We ran optB88-vdW on NaCsPH (P3m1) (pressure: 1 GPa) and found that its mean atomic volume is 25.6 Å^3/atom. When GaIn$_{5}$P$_{6}$ (P$\bar{4}$m2) is calculated with B3PW91, the computed electronic band gap is 1.79 eV. We ran PBEsol on Ga$_{2}$Fe$_{2}$RhCo$_{3}$ (Fmmm) and found that its mean atomic volume is 11.8 Å^3/atom. We ran SevenNet-l3i5 (machine-learned potential) on Hg$_{3}$Mg$_{2}$Te$_{5}$ (I$\bar{4}$m2) and found that its ΔE$_{f}$ is -0.45 eV/atom.